PBEsol on HSE06 bands + spin-orbit coupling predicts that Al4P3As (P-4m2) (+2% biaxial strain in the (001) plane) has an electron mobility at 300 K (in the strained plane, on average) of 706.5 cm²/(V s), a hole mobility at 300 K (mean over directions) of 228.8 cm²/(V s) and a hole mobility at 300 K (normal to the strained plane) of 293.6 cm²/(V s).